{"formula": "InAs", "case": "indium-site palladium", "xc": "r2SCAN+rVV10", "distance from the Pd atom to its nearest neighbour, As (charge 0) [Å]": 2.44, "displacement of the Pd atom from the lattice site (charge 0) [Å]": 0.03}